GGA-PBEsol run on Pd3PtNi8 (C2/m) finished: DOS near E_F (about ±0.4 eV) = 1.499 states/eV per atom, spin polarization near the Fermi level = -58.81 %, max. atomic spin moment m_s = 0.778 μB
PBE+D3(BJ) run on MoTaS2Se2 (P3m1, trigonal) (remark: doubtful) finished: DOS near E_F (about ±0.4 eV) = 0.343 states/eV per atom
GGA-PBEsol run on Ta2Hf3Se8Te2 (P3m1, trigonal), at p = 1.5 GPa finished: DOS near E_F (about ±0.4 eV) = 0.378 states/eV per atom
GFN1-xTB (tight binding) run on Pt3TiS6Se2 (P3m1, trigonal), (0001) biaxial strain, ε = -1.2% finished: DOS near E_F (about ±0.4 eV) = 0.646 states/eV per atom, strain energy = 1.630 meV per atom, ⟨σ_∥⟩ (tension positive) = -1.069 GPa